At the PBEsol on HSE06 geometries level, a Si dangling bond (backed by three Si, a centre of the Pb family) with added F (charge 0; 0.1 Å into the Si0.75Ge0.25 from the interface; nearest its centre are F at 0.8 Å, Si at 0.8 Å and Si at 2.6 Å) in a stack of SiO2/strained-Si0.75Ge0.25(110) (in-plane lattice constant of Si) (remark: atoms' shifts narrowly missed their lab check; one small model of the interface) shows an initial-state shift in the 2p binding energy of one silicon atom caused by the defect centered 4.0 Å away of -0.05 eV, an initial-state shift in the 2p binding energy of one silicon atom caused by the defect centered 4.4 Å away of 0.01 eV and an initial-state shift in the 2p binding energy of one germanium atom caused by the defect centered 4.4 Å away of 0.03 eV.

According to PBEsol on HSE06 geometries, a Si vacancy (charge -1; spin moment 1 μB; 3.5 Å into the Si0.5Ge0.5 from the interface; nearest its centre are Si at 2.0 Å, Ge at 2.0 Å and Ge at 2.1 Å) in a stack of pseudomorphic Si0.5Ge0.5/Si(001) (remark: atoms' shifts narrowly missed their lab check; one small model of the interface) has an initial-state shift in the 2p binding energy of one silicon atom caused by the defect centered 2.0 Å away of 0.33 eV, an initial-state shift in the 2p binding energy of one germanium atom caused by the defect centered 2.0 Å away of -0.11 eV, an initial-state shift in the 2p binding energy of one germanium atom caused by the defect centered 2.1 Å away of -0.55 eV, an initial-state shift in the 2p binding energy of one silicon atom caused by the defect centered 2.1 Å away of -0.24 eV, an initial-state shift in the 2p binding energy of one silicon atom caused by the defect centered 3.5 Å away of 0.14 eV and an initial-state shift in the 2p binding energy of one germanium atom caused by the defect centered 3.6 Å away of -0.07 eV.

At the PBEsol on HSE06 geometries level, an N vacancy with added 2 F (charge 0; spin moment 1 μB; at the interface; nearest its centre are F at 1.2 Å, F at 1.2 Å and Si at 1.9 Å) in a stack of (001)Si/Si3N4 structure (remark: atoms' shifts narrowly missed their lab check; one small model of the interface) shows an initial-state shift in the 2p binding energy of one silicon atom caused by the defect centered 1.9 Å away of 0.09 eV, an initial-state shift in the 2p binding energy of one silicon atom caused by the defect centered 2.3 Å away of 0.17 eV, an initial-state contribution to the defect-induced N 1s binding-energy shift ΔE_B of an individual atom 2.7 Å from the defect center (algebraically lower of 2 distinct shifts at that distance) of -0.07 eV, a defect-induced N 1s core-level binding energy shift (initial-state approximation, single atom at 2.7 Å from the defect centre, higher-valued of 2 groups there) of 0.13 eV, an initial-state shift in the 2p binding energy of one silicon atom caused by the defect centered 2.8 Å away of -0.51 eV and an initial-state shift in the 1s binding energy of one nitrogen atom caused by the defect centered 2.9 Å away of 0.20 eV.

According to PBEsol on HSE06 geometries, a Si dangling bond (backed by three Si, a model of the Pb1 centre) with Sb in place of the Si (charge 0; 0.3 Å into the Si from the interface; nearest its centre are Sb at 0.0 Å, Si at 2.6 Å and Si at 2.6 Å) in a stack of SiO2 on Si(001) (remark: atoms' shifts narrowly missed their lab check; one small model of the interface) has a defect-induced ΔE_B(Si 2p) (initial state, averaged over 2 atoms 2.6 Å from the defect center, lower of 2 distinct values there) of 0.11 eV, a defect-induced Si 2p core-level binding energy shift (initial-state approximation, single atom at 2.6 Å from the defect centre, higher-valued of 2 groups there) of 0.16 eV, a defect-induced ΔE_B(O 1s) (initial state, averaged over 2 atoms 3.4 Å from the defect center) of 0.03 eV, an initial-state shift in the 1s binding energy of one oxygen atom caused by the defect centered 3.5 Å away of 0.03 eV, a defect-induced ΔE_B(O 1s) (initial state, averaged over 2 atoms 3.6 Å from the defect center) of 0.04 eV and an initial-state shift in the 1s binding energy of one oxygen atom caused by the defect centered 3.7 Å away of 0.05 eV.

According to PBEsol on HSE06 geometries, a Si dangling bond (backed by two N and one O) (charge +1; 3.6 Å into the amorphous Si2N2O from the interface; nearest its centre are Si at 0.0 Å, N at 1.6 Å and O at 1.7 Å) in a stack of (001)Si/Si2N2O structure (remark: atoms' shifts narrowly missed their lab check; one small model of the interface) has an initial-state shift in the 2p binding energy of one silicon atom caused by the defect centered 2.5 Å away of 1.23 eV, an initial-state shift in the 2p binding energy of one silicon atom caused by the defect centered 2.9 Å away of 0.62 eV, an initial-state shift in the 2p binding energy of one silicon atom caused by the defect centered 3.0 Å away of 0.47 eV, an initial-state contribution to the defect-induced N 1s binding-energy shift ΔE_B of an individual atom 3.1 Å from the defect center (algebraically lower of 2 distinct shifts at that distance) of 0.47 eV, a defect-induced N 1s core-level binding energy shift (initial-state approximation, single atom at 3.1 Å from the defect centre, higher-valued of 2 groups there) of 0.93 eV and an initial-state shift in the 1s binding energy of one oxygen atom caused by the defect centered 3.1 Å away of 0.54 eV.

According to PBEsol on r2SCAN geometries, an O vacancy (3.9 Å into the amorphous SiO2 from the electrode's outer plane; nearest its centre are Si at 1.4 Å, Si at 1.5 Å and O at 2.2 Å) in a stack of sandwich of non-crystalline SiO2 between TiN(001) slabs (oxygen content raised by 1.7 atoms per nm²) (remark: atoms' shifts narrowly missed their lab check; one small model of the interface) has an initial-state shift in the 2p binding energy of one silicon atom caused by the defect centered 3.5 Å away of -0.05 eV, an initial-state shift in the 2p binding energy of one silicon atom caused by the defect centered 3.8 Å away of 0.04 eV, an initial-state shift in the 1s binding energy of one oxygen atom caused by the defect centered 3.9 Å away of 0.06 eV and an initial-state shift in the 1s binding energy of one nitrogen atom caused by the defect centered 4.0 Å away of 0.01 eV.

At the PBEsol on HSE06 geometries level, an O vacancy with 2 N in place of 2 O beside it (charge +2; 1.1 Å into the amorphous InGaZnO4 from the interface; nearest its centre are In at 1.8 Å, N at 2.4 Å and N at 2.4 Å) in a stack of amorphous SiO2 on amorphous InGaZnO4 (remark: atoms' shifts narrowly missed their lab check; one small model of the interface; includes a wider rearrangement of the stack; an unsure alignment) shows an initial-state shift in the 2p binding energy of one silicon atom caused by the defect centered 3.9 Å away of 0.27 eV, an initial-state shift in the 1s binding energy of one oxygen atom caused by the defect centered 4.0 Å away of -0.49 eV, an initial-state shift in the 3d binding energy of one indium atom caused by the defect centered 4.1 Å away of -0.16 eV, an initial-state shift in the 1s binding energy of one oxygen atom caused by the defect centered 4.5 Å away of 0.62 eV, an initial-state shift in the 1s binding energy of one oxygen atom caused by the defect centered 4.8 Å away of -0.29 eV and an initial-state shift in the 1s binding energy of one oxygen atom caused by the defect centered 4.9 Å away of 0.02 eV.

At the PBEsol on HSE06 geometries level, a Ga dangling bond (backed by three N) with added F (charge 0; at the interface at the metal face (0001) of Al0.25Ga0.75N; nearest its centre are F at 1.6 Å, Ga at 1.6 Å and O at 1.8 Å) in a stack of SiO2 on the polar faces of Al0.25Ga0.75N (remark: atoms' shifts narrowly missed their lab check; one small model of the interface; the passivant doesn't stay bonded at the defect; the defect has rebonded away from its first site) shows an initial-state shift in the 2p binding energy of one silicon atom caused by the defect centered 4.2 Å away of -0.13 eV, an initial-state shift in the 1s binding energy of one nitrogen atom caused by the defect centered 4.2 Å away of 0.04 eV, an initial-state shift in the 1s binding energy of one oxygen atom caused by the defect centered 4.2 Å away of -0.35 eV, an initial-state shift in the 2p binding energy of one gallium atom caused by the defect centered 4.2 Å away of 0.06 eV, an initial-state shift in the 1s binding energy of one oxygen atom caused by the defect centered 4.5 Å away of -0.10 eV and an initial-state shift in the 2p binding energy of one gallium atom caused by the defect centered 4.6 Å away of 0.13 eV.

At the PBEsol on HSE06 geometries level, a C vacancy (charge 0; 3.7 Å into the 4H-SiC from the interface; nearest its centre are Si at 1.8 Å, Si at 1.9 Å and Si at 1.9 Å) in a stack of SiO2-covered 4H-SiC(1-100) (remark: atoms' shifts narrowly missed their lab check; one small model of the interface) shows an initial-state shift in the 2p binding energy of one silicon atom caused by the defect centered 1.8 Å away of 0.40 eV, a defect-induced ΔE_B(Si 2p) (initial state, averaged over 2 atoms 1.9 Å from the defect center) of 0.17 eV, an initial-state shift in the 2p binding energy of one silicon atom caused by the defect centered 2.0 Å away of 0.00 eV, a defect-induced ΔE_B(C 1s) (initial state, averaged over 3 atoms 2.9 Å from the defect center) of 0.45 eV, an initial-state shift in the 1s binding energy of one carbon atom caused by the defect centered 3.0 Å away of 0.38 eV and a defect-induced ΔE_B(C 1s) (initial state, averaged over 4 atoms 3.1 Å from the defect center) of 0.01 eV.

According to PBEsol on HSE06 geometries, an O vacancy (charge 0; 5.6 Å into the amorphous SiO2 from the interface; nearest its centre are Si at 1.3 Å, Si at 1.4 Å and O at 2.3 Å) in a stack of SiO2/strained-Si0.5Ge0.5(001) (in-plane lattice constant of Si) (remark: atoms' shifts narrowly missed their lab check; one small model of the interface; the alloy is an ordered stand-in) has an initial-state shift in the 2p binding energy of one silicon atom caused by the defect centered 1.3 Å away of -0.04 eV, an initial-state shift in the 2p binding energy of one silicon atom caused by the defect centered 1.4 Å away of -0.04 eV, an initial-state shift in the 1s binding energy of one oxygen atom caused by the defect centered 2.3 Å away of 0.09 eV, an initial-state contribution to the defect-induced O 1s binding-energy shift ΔE_B of an individual atom 2.4 Å from the defect center (algebraically lower of 2 distinct shifts at that distance) of 0.03 eV, a defect-induced O 1s core-level binding energy shift (initial-state approximation, single atom at 2.4 Å from the defect centre, higher-valued of 2 groups there) of 0.09 eV and a defect-induced ΔE_B(O 1s) (initial state, averaged over 2 atoms 2.5 Å from the defect center) of 0.03 eV.

At the PBEsol on HSE06 geometries level, an N vacancy with added Cl (charge +2; 1.9 Å into the amorphous SiO2 from the interface; nearest its centre are Cl at 0.0 Å, Si at 2.1 Å and Si at 2.2 Å) in a stack of SiO2/Si3N4 stack (remark: atoms' shifts narrowly missed their lab check; one small model of the interface; atoms move off their sites) shows an initial-state shift in the 2p binding energy of one silicon atom caused by the defect centered 2.1 Å away of 2.04 eV, an initial-state shift in the 2p binding energy of one silicon atom caused by the defect centered 2.2 Å away of 2.00 eV, an initial-state O 1s binding-energy shift caused by the defect (one atom 2.8 Å from the defect's centre, the 4th highest in value of 4 sorts there) of 1.14 eV, an initial-state contribution to the defect-induced O 1s binding-energy shift ΔE_B of an individual atom 2.8 Å from the defect center (algebraically 3rd highest of 4 distinct shifts at that distance) of 1.39 eV, a defect-induced initial-state O 1s binding-energy shift for one atom 2.8 Å from the defect center (2nd highest value among 4 site types at that distance) of 1.58 eV and a defect-induced initial-state O 1s binding-energy shift for one atom 2.8 Å from the defect center (highest value among 4 site types at that distance) of 1.67 eV.